DFT results

formula, space group, theory, result
Hf₃SiC₂, P6₃/mmc, DFT-r2SCAN, unscreened Drude plasma energy 4.88 eV; smallest principal Drude plasma energy ħω_p 4.49 eV; ħω of the lowest plasmon 20.41 eV; opaque-surface solar absorptance α_sol 46 %; T_lum (film thickness 10 nm) 24 %; spectral width of the hyperbolic regime 0.00 eV
Tb₃Ru₂Ge₃, Cmcm, DFT-r2SCAN, unscreened Drude plasma energy 2.17 eV; smallest principal Drude plasma energy ħω_p 1.74 eV; ħω of the lowest plasmon 16.65 eV; opaque-surface solar absorptance α_sol 51 %; T_lum (film thickness 10 nm) 32 %; spectral width of the hyperbolic regime 0.00 eV
LaRuZn3, P21/m, DFT-r2SCAN, unscreened Drude plasma energy 3.74 eV; smallest principal Drude plasma energy ħω_p 2.43 eV; ħω of the lowest plasmon 14.04 eV; opaque-surface solar absorptance α_sol 43 %; T_lum (film thickness 10 nm) 21 %; spectral width of the hyperbolic regime 0.00 eV
YRhGa6, P4/mmm, DFT-r2SCAN, unscreened Drude plasma energy 5.40 eV; smallest principal Drude plasma energy ħω_p 4.81 eV; ħω of the lowest plasmon 14.57 eV; quasi-static Q_LSPR (−ε1/ε2) at 633 nm 0.03; opaque-surface solar absorptance α_sol 37 %; T_lum (film thickness 10 nm) 18 %
HfNbAg, P4/nmm, DFT-r2SCAN, unscreened Drude plasma energy 4.90 eV; smallest principal Drude plasma energy ħω_p 3.71 eV; ħω of the lowest plasmon 11.45 eV; opaque-surface solar absorptance α_sol 42 %; T_lum (film thickness 10 nm) 17 %; spectral width of the hyperbolic regime 0.00 eV
Ag₄InAl₂, P3m1, DFT-r2SCAN, unscreened Drude plasma energy 6.46 eV; smallest principal Drude plasma energy ħω_p 5.77 eV; ħω of the lowest plasmon 10.07 eV; quasi-static Q_LSPR (−ε1/ε2) at 633 nm 0.76; opaque-surface solar absorptance α_sol 22 %; T_lum (film thickness 10 nm) 16 %
YbPtGe₂, Immm, DFT-r2SCAN, unscreened Drude plasma energy 2.84 eV; smallest principal Drude plasma energy ħω_p 2.12 eV; ħω of the lowest plasmon 16.21 eV; opaque-surface solar absorptance α_sol 47 %; T_lum (film thickness 10 nm) 29 %; spectral width of the hyperbolic regime 0.00 eV
La₂NiIr, P2₁/m, DFT-r2SCAN, unscreened Drude plasma energy 4.17 eV; smallest principal Drude plasma energy ħω_p 3.40 eV; ħω of the lowest plasmon 11.41 eV; quasi-static Q_LSPR (−ε1/ε2) at 633 nm 0.04; opaque-surface solar absorptance α_sol 42 %; T_lum (film thickness 10 nm) 19 %